Simulation summary

PBE+D3(BJ) run on CrVS4 [#10], -1.5% biaxial strain in the (001) plane finished: net spin moment = 0.00 μ_B/atom
r2SCAN meta-GGA run on Rb2YV5O15 [#65] finished: net spin moment = 0.00 μ_B/atom
DFT (PBEsol) run on NiFe [#166], +1% uniaxial strain along [11-20] finished: net spin moment = 1.54 μ_B/atom [observed: unstrained Fe0.5Ni0.5 (alloy, Fm-3m): saturation moment per atom 1.56 μB (single crystal, 300 K, disordered, volume magnetization)]
DFT (PBE) run on Fe3CoB4 [#44], +1% uniaxial strain along [100] finished: net spin moment = 0.54 μ_B/atom
DFT (PBEsol) run on MnBr2, sheet, +0.5% biaxial strain in its plane finished: net spin moment = 1.67 μ_B/atom
DFT (PBE) run on FeNi5 [#164], at 6 GPa (remark: doubtful) finished: net spin moment = 0.94 μ_B/atom
PBE+U run on MgMnSe2 [#115], at 0.5 GPa finished: net spin moment = 0.00 μ_B/atom
DFT-LDA run on CdMnSeTe [R3m] (remark: not the ground state) finished: net spin moment = 1.25 μ_B/atom
PBE+U run on KAlCrO4 [#44] finished: net spin moment = 0.29 μ_B/atom
BLYP run on MnZn3SeTe3 [Amm2], at 1 GPa finished: net spin moment = 0.62 μ_B/atom
TPSS run on CuVSSe [Pmm2] finished: net spin moment = 0.50 μ_B/atom
PBE+U run on Gd2Pd7Si3 [#191] finished: net spin moment = 1.22 μ_B/atom